DFT results

amorphous SiO₂ film surface with an areal OH density of 4.1/nm², reaction O-[C3H9Si]* + MoCp2H2 → O-MoH(C5H5)2* + [C3H9Si]H (MoCp2H2 = bis(cyclopentadienyl)dihydridomolybdenum) at a full inhibitor layer of (dimethylamino)trimethylsilane (bound by SiMe3(NMe2) + H* → SiC3H9* + C2H7N; 2.8 per nm²), less one molecule per cell,, cell footprint 1.45 nm², gas pressure set to 10 Pa; transition-state theory on rev-vdW-DF2//r2SCAN+rVV10 (remark: not checked against measurements; from a constrained structure, not a true saddle; one patch of a glass that a learned potential made; the slab has a lower form; with estimated vibrations); log10 of the rate constant of the reaction from the adsorbed state in s⁻¹ (250 °C) -18.1
bare Mo(110) slab, Mo(CO)6 adsorbed on a full inhibitor layer of CF3COOH (bound by CF3COOH → C2OF3* + O* + ½ H2; 3.9 per nm²), less one molecule per cell,, 1.54 nm² supercell; transition-state theory on rev-vdW-DF2//r2SCAN+rVV10 (remark: not checked against measurements; with estimated vibrations); Arrhenius activation energy of molecular desorption (250 °C) 0.47 eV; log10 of the rate constant of molecular desorption in s⁻¹ (150 °C) 10.8; log10 of the rate constant of molecular desorption in s⁻¹ (250 °C) 11.9; log10 of the rate constant of molecular desorption in s⁻¹ (350 °C) 12.6
the reaction Ru(Me-amd)2(CO)2* → Ru(CH3NC(CH3)NCH2)(Me-amd)(CO)2* + H* on Ru(0001), Me-amd: N,N'-dimethylacetamidinate; r2SCAN+rVV10//rev-vdW-DF2 (remark: this method puts whole depositions too far uphill); reaction energy (each species adsorbed separately) -1.71 eV
a-InGaZnO₄ (cooling rate 3 K/ps), O atom (bonded to 1 Ga and 2 Zn; 2.77 Å from the defect) at an O vacancy holding two H (charge 0; as two H on metals; the missing O was bonded to 3 In and 1 Zn; nearest metals Zn at 1.9 Å, In at 2.2 Å, In at 2.2 Å, In at 2.3 Å and Ga at 3.1 Å); r2SCAN (remark: such values missed their lab check; a learned potential made the glass); quadrupole coupling C_Q of ¹⁷O 4.78 MHz; field-gradient asymmetry η 0.59
regular Si-N bond near the interface of Si2N2O on Si(001), 2.2 Å into the amorphous Si2N2O from interface 1, total charge 0, reaction: Si-N + H2 → Si-H + H-N; r2SCAN+rVV10 + transition-state theory with a kT/h prefactor (remark: one path at one site in one model; not checked against measurements); log10 of the zero-point-corrected forward rate per second (at 125 °C) 1.6; log10 of the zero-point-corrected forward rate per second (at 400 °C) 6.4; log10 of the zero-point-corrected reverse rate per second (at 125 °C) -6.9; log10 of the zero-point-corrected reverse rate per second (at 400 °C) 1.4
alpha-alumina (space group R3̄c), selenium-on-oxygen substitution (Se_O), electrically neutral; r2SCAN; displacement of Se from the lattice site 0.16 Å
monoclinic zirconia, oxygen interstitial (Oᵢ), charge +1, spin 1/2, about C1 symmetry, nucleus: Zr with 8 O at 2.10 to 2.30 Å, 2.19 Å from the atom with the most spin; PBEsol on HSE06 geometries (remark: this charge is never the stable one; the isotropic part is numerically unsure by about 3 MHz; the isotropic part lacks core polarization); isotropic ⁹¹Zr hyperfine coupling a 7.08 MHz
dinickel silicide (1 0 0) (space group Pnma), outer planes as cut: Ni/Ni/Si/Si at depths of 0.0/0.6/0.9/1.2 Å, axes: 5.0 × 3.7 × 7.0 Å; optB88-vdW//rev-vdW-DF2 (remark: not checked against measurements); surface energy 1.81 J/m2
otherwise H-terminated Si(111), band of the scissor of PH2 bonded to Si (one mode per cell) at the reacting site after the step PH3(g) → PH2* + H* (at two neighbouring top atoms (bare Si and bare Si)), cell area 1.2 nm²; rev-vdW-DF2 (remark: not checked against measurements; the product may have lower forms); infrared intensity (per cell, field normal to the surface) 2.2 km/mol
BF₃/chlorinated m-HfO₂(1̄11) with 2.3 terminal + 6.9 bridging Cl nm⁻², molecularly adsorbed at 0.76 per nm²; r2SCAN+rVV10; shortest nonbonded distance from adsorbate B to surface Cl 2.87 Å; largest change in B-F bond length on adsorption 0.011 Å
CH₂N* → CH₂* + N* on the Si-terminated (101̄1) surface of hexagonal MoSi₂; rev-vdW-DF2; C-N distance in the transition state (breaking bond) 1.97 Å; magnitude of the transition state's imaginary frequency (rigid slab) 543 cm-1; net Bader charge on the adsorbate in the transition state -2.10 e; zero-point correction to the forward barrier -0.09 eV
solid-state BiBr₃, molecular crystal, space group P21/c, Z = 4 in the primitive cell; rev-vdW-DF2 (remark: the crystal's bond lengths may be wrong, to judge by measurements); density 5.964 g/cm³; lattice constant along the unique axis 9.674 Å; lowest optical phonon wavenumber at Γ 24 cm-1
N on O's site in amorphous In-Zn oxide (In:Zn = 5:1), at an O site originally bonded to Zn at 1.90 Å, In at 2.09 Å, In at 2.22 Å; HISS (remark: a learned potential made the glass; not checked against measurements, and a related check on crystals missed; one site in one model); transition level below conduction band (+1/-1) 0.17 eV; transition level above valence band (+1/-1) 2.76 eV
gas-phase reaction Co(CH₂CHCH₂)(CO)₃ + N₂H₄ → Co(NH₂NH)(CO)₃ + CH₃CHCH₂; PW6B95-D3(BJ)//ωB97X-D3(BJ) (remark: the same calculation in ωB97M-V missed its lab check on activation energies); activation enthalpy at 298 K (from separated reactants, singlet path) 95.2 kJ/mol
lone Mo adatom at a step of Ir(100) whose edge runs along a close-packed row; PBEsol; energy at the step's foot relative to the terrace -0.319 eV
O-deficient site (V_O) with added H close to the a-Al₂O₃/a-InGaZnO₄ interface, distance from interface 1 into the amorphous InGaZnO₄: 0.2 Å; r2SCAN (remark: one site in one model; a lower structure may be missing; the passivant doesn't stay bonded at the defect; its depth differs with its charge; not checked against measurements); passivation reaction energy (negative if exothermic) exchanging atoms with H2 molecules (Fermi level at mid-gap of amorphous InGaZnO4) -1.45 eV